DFT results

amorphous HfO2 surface with an OH density of 6.7 nm⁻², reaction [C4H9S]* + ZrCp(NMe2)3 → NMe2* + [C4H9S]Zr(C5H5)(NMe2)2 (ZrCp(NMe2)3 = (cyclopentadienyl)tris(dimethylamido)zirconium) at a full inhibitor layer of butanethiol (bound by BuSH + OH* → C4H9S* + H2O; 3.3 per nm²), less one molecule per cell,, supercell area of 1.19 nm² | rev-vdW-DF2//r²SCAN+rVV10 (remark: not checked against measurements; in the adsorbed product the ligand only bridges to the surface; one patch of a glass that a learned potential made) | ΔE, separated reactants → adsorbed products -0.22 eV
clean copper (111) surface, reaction [C6H6N]* + Si2Cl6 → Cl* + [C6H6N]Si(SiCl3)Cl2 at a full inhibitor layer of aniline (bound by aniline → C6H6N* + ½ H2; 5.4 per nm²), less one molecule per cell,, supercell area of 1.48 nm² | rev-vdW-DF2//r²SCAN+rVV10 (remark: not checked against measurements; a higher saddle may lie on the way; a lower path may exist; from a constrained structure, not a true saddle; the top may be a constrained point on the way into the layer) | transition-state level, with the zero of energy at the separated reactants 2.39 eV
amorphous SiO2 surface with an OH density of 4.1 nm⁻², HfCl4 adsorbed on a full inhibitor layer of (dimethylamino)dimethyl(3,3,3-trifluoropropyl)silane (bound by SiMe2(C2H4CF3)(NMe2) + H* → SiC5H10F3* + C2H7N; 2.1 per nm²), less one molecule per cell,, supercell area of 1.45 nm² | transition-state theory on optB88-vdW//r²SCAN+rVV10 (remark: not checked against measurements; one patch of a glass that a learned potential made; the slab has a lower form; with estimated vibrations) | Arrhenius activation energy of molecular desorption at 250 °C 1.01 eV | log10(k_des/s⁻¹) for molecular desorption at 150 °C 5.8 | log10(k_des/s⁻¹) for molecular desorption at 250 °C 8.1 | log10(k_des/s⁻¹) for molecular desorption at 350 °C 9.6
hydroxylated rutile SnO2(110), with 4.7 terminal OH and 4.7 bridging OH per nm², bis(ethylcyclopentadienyl)ruthenium adsorbed on a full inhibitor layer of (dimethylamino)trimethylsilane (bound by SiMe3(NMe2) + H* → SiC3H9* + C2H7N; 2.3 per nm²), 1.29 nm² cell | HSE06-D3(BJ)//r²SCAN+rVV10 (remark: not checked against measurements; sensitive to the slab's thickness) | molecular adsorption energy (negative if bound) -0.57 eV
clean tungsten (110) surface, reaction [C4H9S]* + AlMe2(OiPr) → Me* + [C4H9S]AlMe(OiPr) (AlMe2(OiPr) = isopropoxodimethylaluminium) at a full inhibitor layer of butanethiol (bound by BuSH → C4H9S* + ½ H2; 6.1 per nm²), less one molecule per cell,, 1.48 nm² slab cell, gas phase at 10 Pa | transition-state theory on optB88-vdW//r²SCAN+rVV10 (remark: not checked against measurements; from a constrained structure, not a true saddle; the reference layer relaxed to a lower form; with estimated vibrations) | common logarithm of the forward reaction rate coefficient (per second, from the adsorbed state) at 250 °C 1.2
clean molybdenum (110) surface, MoCl5 adsorbed on a full inhibitor layer of iodoethane (bound by EtI → C2H5* + I*; 2.6 per nm²), less one molecule per cell,, supercell area of 1.54 nm² | transition-state theory on r²SCAN+rVV10 (remark: not checked against measurements; the inhibitors move aside, over an unknown barrier; with estimated vibrations) | Arrhenius activation energy of molecular desorption at 400 °C 5.00 eV | log10 of the attempt frequency for molecular desorption in s⁻¹ at 400 °C 18.1 | log10(k_des/s⁻¹) for molecular desorption at 250 °C -30.1 | log10(k_des/s⁻¹) for molecular desorption at 400 °C -19.3 | log10(k_des/s⁻¹) for molecular desorption at 550 °C -12.5
bare TiN(100), reaction CH3O3S* + H2 → MeSO3H + H* at a full inhibitor layer of methanesulfonic acid (bound by MeSO3H → CH3SO3* + ½ H2; 5.6 per nm²), 1.78 nm² cell, gas at 10 Pa | transition-state theory on optB88-vdW//r²SCAN+rVV10 (remark: r2SCAN+rVV10 missed its lab check on layers' densities and losses) | log10(net TOF / s⁻¹) at 150 °C, without competing reactions -30.4 | log10(net TOF / s⁻¹) at 250 °C, without competing reactions -23.1 | log10(net TOF / s⁻¹) at 350 °C, without competing reactions -18.7 | log10(net TOF / s⁻¹) at 450 °C, without competing reactions -15.7
Si(100)-(2×1), with one H on each dimer atom, tetraisopropoxohafnium adsorbed, 2.36 nm² cell | transition-state theory on ωB97M-V//r²SCAN+rVV10 (remark: not checked against measurements) | log10(k_des/s⁻¹) for molecular desorption at 150 °C 9.6 | log10(k_des/s⁻¹) for molecular desorption at 250 °C 11.5 | log10(k_des/s⁻¹) for molecular desorption at 350 °C 12.7
clean ruthenium (0001) surface, tricarbonyl(trimethylenemethane)ruthenium adsorbed on a full inhibitor layer of (tert-butyl)(dimethylamino)dimethylsilane (bound by SiMe2(tBu)(NMe2) → SiC8H20N* + ½ H2; 1.9 per nm²), supercell area of 1.57 nm² | rev-vdW-DF2//r²SCAN+rVV10 (remark: not checked against measurements; it binds more strongly between the inhibitors) | molecular adsorption energy (negative if bound) -0.54 eV
amorphous Al2O3 surface with an OH density of 7.2 nm⁻², reaction [C8H19O3P]* + Mo(CO)6 → [C8H19O3P]Mo(CO)5* + CO at a full inhibitor layer of octylphosphonic acid (bound by OctPO3H2 → OctPO3H2*; 4.5 per nm²), 1.11 nm² slab cell, gas phase at 10 Pa | transition-state theory on rev-vdW-DF2//r²SCAN+rVV10 (remark: not checked against measurements; from a constrained structure, not a true saddle; one patch of a glass that a learned potential made; the reference layer relaxed to a lower form; the slab has a lower form; with estimated vibrations) | Arrhenius activation energy of the reaction from the adsorbed state at 250 °C 5.44 eV | common logarithm of the forward reaction rate coefficient (per second, from the adsorbed state) at 250 °C -40.2 | log10 of the reaction probability at 250 °C -53.5
(0001) surface of wurtzite CoO bearing 5.7 bridging OH groups per square nanometre, representing cobalt native oxide, reaction C3H9OSi* + H2O → C3H10OSi + OH* at a full inhibitor layer of (dimethylamino)trimethylsilane (bound by SiMe3(NMe2) + H* → SiC3H9* + C2H7N; 2.8 per nm²), 1.40 nm² slab cell, gas phase at 10 Pa | transition-state theory on rev-vdW-DF2//r²SCAN+rVV10 (remark: r2SCAN+rVV10 missed its lab check on layers' densities and losses; this method nearly closes the oxide's gap) | −kB d ln k_des/d(1/T) of the gaseous product at 250 °C 0.77 eV | decadic logarithm of the rate constant for release of the gaseous product from the surface in s⁻¹ at 250 °C 11.3
β-Si3N4(0001) surface terminated with 6.0 Si-H and 6.0 NH groups per nm², reaction Si-H* + HfCp(NMe2)3 → Si-NMe2* + HfH(C5H5)(NMe2)2 (HfCp(NMe2)3 = (cyclopentadienyl)tris(dimethylamido)hafnium), 1.50 nm² slab cell, gas phase at 10 Pa | transition-state theory on optB88-vdW//r²SCAN+rVV10 (remark: r2SCAN+rVV10 missed its lab check on sticking probabilities; with estimated vibrations) | common logarithm of the forward reaction rate coefficient (per second, from the adsorbed state) at 250 °C -8.0